DFT results

r2SCAN predicts that the (100) face of ScIrGa [#62] (9.5 Å thick) has a workfunction of 3.2 eV. r2SCAN predicts that a (001) slab of WMoIrAg (~10 Å thick, indexed on the ordered crystal's axes, outermost Mo replaced by Nb) has a workfunction of 3.6 eV. BLYP predicts that the (110) face of NbRuNiAl [#216] (8.6 Å thick) has a workfunction of 3.7 eV. BLYP gives the (001) face of HfW2TiO8 [#71] (10.3 Å thick) a workfunction of 4.7 eV. LDA predicts that the (110) face of Y4NbN5 [#79] (15.8 Å thick) has a workfunction of 1.0 eV. HSE06 predicts that the (001) surface of RuPt2 [I4/mmm] (17.5 Å film) has a workfunction of 5.5 eV. r2SCAN predicts that the (10-10) face of La6RhSn2 [#189] (22.0 Å thick) has a workfunction of 2.5 eV. PBEsol predicts that the (100) surface of Ag4Al5 [P-1] (8.1 Å film) has a workfunction of 4.2 eV. HSE06 gives the (010) surface of Ni3Sn2Sb2 [Cm] (6.0 Å film) a workfunction of 4.6 eV. HSE12s predicts that a (10-10) film of Hf2Si (about 12 Å thick) has a workfunction of 3.9 eV. r²SCAN+SOC predicts that the (100) face of RbCuF3 (rubidium copper trifluoride) [#140] (8.8 Å thick) has a workfunction of 6.0 eV. HSEsol predicts that the (101) face of ScTiP [#129] (13.1 Å thick) has a workfunction of 3.1 eV. PBEsol gives a (110) slab of Hf3MoRu2 (approximately 11 Å thick) a workfunction of 4.4 eV. HSEsol+SOC predicts that the (110) face of AuInSn [#216] (4.7 Å thick) has a workfunction of 4.4 eV. PBEsol predicts that the (0001) face of D019 Ni3Sn (6.3 Å thick) has a workfunction of 4.8 eV. PBEsol gives the (110) face of FeCoPt [#107] (5.7 Å thick) a workfunction of 5.1 eV. PBEsol gives the (10-10) surface of IrCo4Pt [P-3m1] (11.3 Å film) a workfunction of 5.0 eV. PBEsol predicts that the (110) face of Sc3Zn2In [#123] (11.7 Å thick) has a workfunction of 3.9 eV. N12 predicts that an isolated sheet of AlGeTe3 has a workfunction of 4.8 eV. LDA gives a substitutional iodine impurity at the tellurium site (I(Te)) (site 2 of 4) in a sheet of TaMoTe4 (sublattice concentration 1/24) (remark: doubtful) a workfunction of 5.0 eV. PBEsol predicts that the (100) face of LaPdGeN [#129] (5.9 Å thick) has a workfunction of 3.1 eV. PBEsol predicts that the (010) face of Sr2GaSbP [#11] (6.6 Å thick) has a workfunction of 3.5 eV. PBEsol predicts that the (100) surface of Pt2AuGa2 [P4/mbm] (14.8 Å film) has a workfunction of 5.0 eV. PBEsol gives the (001) face of ZrTa5Mo6 [#71] (20.4 Å thick) a workfunction of 4.7 eV.